First-principles data

Formula & Symmetry & Case & experiment & Functional & Remark & Result \\
\hline
AgInSn2 & P4/mmm & +4.5% shear strain between [100] and [001] & - & HSE & - & lowest q = 0 optical phonon frequency ν$_{opt}$ (minus sign if imaginary) 28.25 cm⁻¹ \\
LaHAt2 & P63/mmc & - & - & TASK & - & hole eff. mass (directional harmonic avg.) 1.252 m0 \\
HfZrAsP & No. 187 & - & - & MACE-MPA-0 (machine-learned potential) & without LO-TO splitting & highest Γ-point phonon frequency 342 cm⁻¹ \\
CdMg$_3$S$_2$Te$_2$ & No. 6 & (001) biaxial strain, ε = -0.75% & - & HSE & - & calculated bandgap 1.84 eV \\
Ti$_6$MoWCo$_4$ & No. 139 & - & - & PET-OMat-S (machine-learned potential) & without LO-TO splitting & highest Γ-point phonon frequency 310 cm⁻¹ \\
AlAsO$_4$ & No. 216 & - & - & SCAN & - & electron band mass 0.52 m0 \\
LiBiOSe & No. 129 & - & - & rVV10 & - & atomic volume 18.4 A^3/atom \\
TaMoRu3Pt3 & P-6m2 & - & - & PET-OMAD-S (machine-learned potential) & - & C44 129.4 GPa; ν$_H$ 0.299; longitudinal sound speed in the polycrystalline material 5.324 km s⁻¹; S-wave velocity of the polycrystalline material 2.851 km s⁻¹; θ$_D$^el 389.0 K \\
Ag2CdSnS4 & Pm & +4.5% uniaxial strain along [100], other dimensions held & - & r²SCAN & - & strain energy per atom 12.26 meV per atom; σ (uniaxial, tension positive) 3.409 GPa \\
CsNaPdH$_2$ & No. 107 & - & - & HSE & - & calculated smallest direct gap 1.619 eV \\
PtAlO$_2$ & No. 166 & - & - & GGA-PBEsol & - & formation enthalpy -2.03 eV atom⁻¹ \\
Ga2AlAs2P & Cm & - & - & optB88-vdW & doubtful: it includes the strain energy of another functional's geometry & formation enthalpy -0.43 eV atom⁻¹ \\
CaYC$_4$ & No. 65 & - & - & GGA-PBEsol & without LO-TO splitting & highest Γ-point phonon frequency 1770 cm⁻¹ \\
Y$_3$PS$_2$ & No. 164 & - & - & optB86b-vdW & - & average DOS within approximately ±0.4 eV of the Fermi level 0.384 states/eV per atom \\
Mo & Im-3m & - & resistivity = 5 μΩ cm & r²SCAN & - & resistivity ρ at 300 K 5.4 μΩ-cm \\
ZnCdAs$_2$P$_2$ & No. 1 & - & - & DD-RSH-CAM & - & calculated bandgap 1.34 eV \\
La$_3$Y$_3$Bi$_3$Te$_2$Se & No. 8 & - & - & GGA-PBEsol & - & average DOS within approximately ±0.4 eV of the Fermi level 0.475 states/eV per atom; Hill-averaged shear modulus G$_H$ 32.16 GPa; aggregate Young's modulus Y (VRH) 82.27 GPa; highest Gamma-point phonon wavenumber of the calculated cell 162.8 cm⁻¹; ΔH$_{mix}$ relative to LaYBiTe (R3m) and LaYBiSe (R3m) 6.540 meV per atom; ν$_H$ 0.279 \\
In2GaTe2Se & P-3m1 & +3% biaxial strain in the (11-20) plane, other dimensions held & - & r²SCAN & - & isotropically averaged Drude plasma energy 4.917 eV; ρ × λ (directional average) 15.80 10⁻¹⁶ Ω m²; strain energy per atom 15.21 meV per atom; average in-plane stress (σ$_{xx}$ + σ$_{yy}$)/2 (tensile > 0) 2.821 GPa \\
SrAl$_2$O$_4$ & No. 5 & (010) biaxial strain, ε = -1.5% & - & rigid-ion Morse (force field) & - & strain energy per atom 2.125 meV per atom; average in-plane stress (σ$_{xx}$ + σ$_{yy}$)/2 (tensile > 0) -1.707 GPa \\
Ru2O3 & C2/c & - & - & GGA-PBEsol & - & formation enthalpy -0.79 eV atom⁻¹ \\
In$_4$P$_2$AsSb & No. 115 & - & - & r²SCAN & doubtful: the gap is so narrow that the bands may be inverted & electron band mass 0.02 m0 \\
Ru2IrNi & Pmm2 & - & - & r²SCAN & - & average DOS within approximately ±0.2 eV of the Fermi level 1.124 states/eV per atom; average Fermi velocity 3.646 10⁵ m/s; isotropically averaged Drude plasma energy 6.354 eV; ρ × λ (directional average) 5.702 10⁻¹⁶ Ω m² \\
MgNiO2 & I41/amd & +1% biaxial strain in the (001) plane & - & GGA-PBEsol & not the ground state & lowest q = 0 optical phonon frequency ν$_{opt}$ (minus sign if imaginary) 183.8 cm⁻¹ \\
HgZn$_4$SSe$_4$ & No. 160 & - & - & Stillinger-Weber (force field) & - & Hill-averaged shear modulus G$_H$ 26.33 GPa; aggregate Young's modulus Y (VRH) 69.64 GPa; C11 99.87 GPa; C12 47.25 GPa; C13 46.01 GPa; C33 111.1 GPa \\